Calculations on zinc-blende GeSi (F-43m) (temperature: 300) with DFT-PBEsol yield a lattice thermal conductivity along c at 300 K by the Boltzmann equation in PBEsol of 114.60 W/(m K).